First-principles data

With harmonic transition-state theory on rev-vdW-DF2, we obtain for dissociation of adsorbed cyclo[CCHCHCHCHCH] into cyclo[CCCHCHCHCH]* and H* on Rh(111) (remark: this method missed its lab check on barriers) a log10(k$_f$/s⁻¹) at 200 °C of 4.0, a log10(k$_f$/s⁻¹) at 300 °C of 5.8, a log10(k$_f$/s⁻¹) at 400 °C of 7.1 and a base-10 logarithm of the per-site reverse rate constant in s⁻¹ at 300 °C and unit coverages of 7.3.
With harmonic transition-state theory on rev-vdW-DF2, we obtain for SiClF$_2$(ads) → SiClF(ads) + F(ads) on Si-terminated IrSi(011) (axes b < a < c) (remark: this method missed its lab check on barriers) a log10(k$_f$/s⁻¹) at 200 °C of 9.6, a log10(k$_f$/s⁻¹) at 300 °C of 10.1, a log10(k$_f$/s⁻¹) at 400 °C of 10.5 and a base-10 logarithm of the per-site reverse rate constant in s⁻¹ at 300 °C and unit coverages of 6.1.
Calculations on the surface reaction Si(CH$_3$)$_3$(N(CH$_3$)$_2$)(ads) → Si(CH$_3$)$_3$(ads) + N(CH$_3$)$_2$(ads) on W(110) with harmonic transition-state theory on optB88-vdW//rev-vdW-DF2 (remark: the same calculation in rev-vdW-DF2 missed its lab check on barriers; only an estimate, as no saddle converged) yield a log10(k$_f$/s⁻¹) at 200 °C of 4.4, a log10(k$_f$/s⁻¹) at 300 °C of 5.8, a log10(k$_f$/s⁻¹) at 400 °C of 6.7, a base-10 logarithm of the per-site reverse rate constant in s⁻¹ at 300 °C and unit coverages of -2.7 and a reactive sticking coefficient at 300 °C (log10) of -2.8.
Calculations on the reaction SiClN(CH3)2* → N(CH3)2* + SiCl* on Si-terminated NiSi2(111) with harmonic transition-state theory on optB88-vdW//rev-vdW-DF2 (remark: the same calculation in rev-vdW-DF2 missed its lab check on barriers) yield a log10(k$_f$/s⁻¹) at 200 °C of 10.1, a log10(k$_f$/s⁻¹) at 300 °C of 10.7, a log10(k$_f$/s⁻¹) at 400 °C of 11.2 and a base-10 logarithm of the per-site reverse rate constant in s⁻¹ at 300 °C and unit coverages of 10.7.
Calculations on the elementary step AlH(CH$_3$)I* + * → AlHI* + CH$_3$* on Al-terminated Al$_3$Ta(110) with harmonic transition-state theory on optB88-vdW//rev-vdW-DF2 (remark: the same calculation in rev-vdW-DF2 missed its lab check on barriers; the saddle has no imaginary mode on a rigid slab) yield a log10(k$_f$/s⁻¹) at 200 °C of 3.0, a log10(k$_f$/s⁻¹) at 300 °C of 4.6, a log10(k$_f$/s⁻¹) at 400 °C of 5.7, a base-10 logarithm of the per-site reverse rate constant in s⁻¹ at 300 °C and unit coverages of 9.8 and a reactive sticking coefficient at 300 °C (log10) of 0.0.
Calculations on the reaction cyclo[CH2CH2CH2CH2CH]* → cyclo[CH2CH2CH2CHCH]* + H* on Al/Sc-terminated Al3Sc(111) with harmonic transition-state theory on RPBE//rev-vdW-DF2 yield a log10(k$_f$/s⁻¹) at 200 °C of 7.3, a log10(k$_f$/s⁻¹) at 300 °C of 8.4, a log10(k$_f$/s⁻¹) at 400 °C of 9.1 and a base-10 logarithm of the per-site reverse rate constant in s⁻¹ at 300 °C and unit coverages of 9.7.
Calculations on the conversion of adsorbed H$_2$O and adsorbed chlorine into adsorbed HCl and adsorbed OH on Co/Si-terminated CoSi$_2$(110) with harmonic transition-state theory on rev-vdW-DF2 (remark: this method missed its lab check on barriers) yield a log10(k$_f$/s⁻¹) at 200 °C, per site at unit coverages of 9.2, a log10(k$_f$/s⁻¹) at 300 °C, per site at unit coverages of 9.7, a log10(k$_f$/s⁻¹) at 400 °C, per site at unit coverages of 10.0 and a base-10 logarithm of the per-site reverse rate constant in s⁻¹ at 300 °C and unit coverages of 11.4.
Calculations on SiCl$_2$N(C(CH$_3$)(NCH$_3$))(CH$_3$)* → Me-amd* + SiCl$_2$* on Ni-terminated δ-Ni$_2$Si(100) (b < a < c) (Me-amd: N,N'-dimethylacetamidinate) with harmonic transition-state theory on rev-vdW-DF2 (remark: this method missed its lab check on barriers) yield a log10(k$_f$/s⁻¹) at 200 °C of 8.9, a log10(k$_f$/s⁻¹) at 300 °C of 9.5, a log10(k$_f$/s⁻¹) at 400 °C of 9.9 and a base-10 logarithm of the per-site reverse rate constant in s⁻¹ at 300 °C and unit coverages of 10.2.
With harmonic transition-state theory on RPBE//rev-vdW-DF2, we obtain for MoO$_2$(NH)Br$_2$_ads → MoO$_2$Br$_2$_ads + NH_ads on Mo$_2$N(001) (β phase, Mo/N surface termination) a log10(k$_f$/s⁻¹) at 200 °C of 0.2, a log10(k$_f$/s⁻¹) at 300 °C of 2.5, a log10(k$_f$/s⁻¹) at 400 °C of 4.1 and a base-10 logarithm of the per-site reverse rate constant in s⁻¹ at 300 °C and unit coverages of -6.1.
With harmonic transition-state theory on rev-vdW-DF2, we obtain for the dissociation step *Al(CH$_3$)$_2$ → *Al(CH$_3$) + *CH$_3$ on the (321) facet of Mo (remark: this method missed its lab check on barriers) a log10(k$_f$/s⁻¹) at 200 °C of 12.5, a log10(k$_f$/s⁻¹) at 300 °C of 12.6, a log10(k$_f$/s⁻¹) at 400 °C of 12.7 and a base-10 logarithm of the per-site reverse rate constant in s⁻¹ at 300 °C and unit coverages of 7.5.
With harmonic transition-state theory on optB88-vdW//rev-vdW-DF2, we obtain for the dissociation step *CH$_3$NH → *CH$_3$ + *NH on the (0001) facet of Ru (remark: the same calculation in rev-vdW-DF2 missed its lab check on barriers) a log10(k$_f$/s⁻¹) at 200 °C of 0.0, a log10(k$_f$/s⁻¹) at 300 °C of 2.3, a log10(k$_f$/s⁻¹) at 400 °C of 3.9 and a base-10 logarithm of the per-site reverse rate constant in s⁻¹ at 300 °C and unit coverages of -5.7.
With harmonic transition-state theory on r2SCAN+rVV10//rev-vdW-DF2, we obtain for the step Al(N(CH3)2)Cl2* → AlCl2* + N(CH3)2* on the Al/Rh-terminated RhAl(110) surface (remark: the same calculation in rev-vdW-DF2 missed its lab check on barriers) a log10(k$_f$/s⁻¹) at 200 °C of 6.1, a log10(k$_f$/s⁻¹) at 300 °C of 7.3, a log10(k$_f$/s⁻¹) at 400 °C of 8.1, a base-10 logarithm of the per-site reverse rate constant in s⁻¹ at 300 °C and unit coverages of 10.2 and a reactive sticking coefficient at 300 °C (log10) of 0.0.